Simulation summary

zirconium boride [P6/mmm], interstitial Cl atom (Clᵢ), most stable site, Cl next to 2 B, Cl taken from HCl with release of H2; r2SCAN meta-GGA (remark: not checked against measurements); E_sol (no ZPE): 12.00 eV; dissolution energy including zero-point vibrational energy: 12.04 eV
reaction Ru(dmpd)2* → Ru(CH3C(CH)CHC(CH2)CH3)(dmpd)* + H* on Ru(0001) precovered with 10.1 H per nm², 1.59 nm² cell, dmpd: 2,4-dimethylpentadienyl; r²SCAN+rVV10//rev-vdW-DF2 (remark: the same calculation in rev-vdW-DF2 missed its lab check on clean surfaces' barriers; the search may have missed a lower arrangement of the layer); intrinsic activation energy of the surface step, from the adsorbed reactant: 0.36 eV; ΔΔE_TS (covered − clean, each vs. gas phase): 0.46 eV
rocksalt-structured ZnO with 8.33% of its cation sites taken by Li and 8.33% by Sc, stress-free, one quasi-random Zn40Li4Sc4O48 cell; r²SCAN+rVV10 (remark: this method missed its lab check); relative energy with respect to the wurtzite phase: 36.5 meV per formula unit
cobalt disilicide [Fm3̄m], one H atom captured by the Si monovacancy, H next to 1 Si and 2 Co; PBEsol on rescaled r²SCAN geometries (remark: not checked against measurements); vacancy trapping energy of interstitial hydrogen neglecting zero-point energy (positive when trapping is favorable): 0.81 eV; zero-point-corrected vacancy binding energy E_bind of interstitial H (ZPE from r2SCAN, positive when binding is favorable): 0.86 eV